## Y2Se3 (diyttrium triselenide) (R-3c, #167), (10-11) surface, 11.7 Å film
r2SCAN+rVV10 results
remark: doubtful: it includes the strain energy of another functional's geometry
surface energy: 0.99 J/m2